Computed values

Within r²SCAN, Mo-doped Σ9 (114)[1-10] symmetric tilt grain boundary in bcc W (substituting on the most open W site, one solute atom per 0.85 nm²) (remark: this method missed its lab check) is found to have an impurity segregation energy with respect to the substitutional position in bulk W (negative = attractive) of -0.20 eV.